Calculated properties

We ran ωB97X-D3(BJ) on gaseous CoCl(OH)⁻ (triplet, anion of: chloro(hydroxo)cobalt) and found that its zero-point energy correction is 0.349 eV.
We ran ωB97X-D3(BJ) on gaseous Ta(O)H2⁻ (singlet, anion of: dihydridooxotantalum) (remark: a ground state's spin is unsure) and found that its zero-point energy correction is 0.336 eV.
We ran ωB97X-D3(BJ) on gaseous CuF2 (name: copper difluoride) and found that its zero-point energy correction is 0.108 eV.
We ran ωB97X-D3(BJ) on gaseous Ru(PMe3) (name: (trimethylphosphine)ruthenium) and found that its zero-point energy correction is 3.135 eV.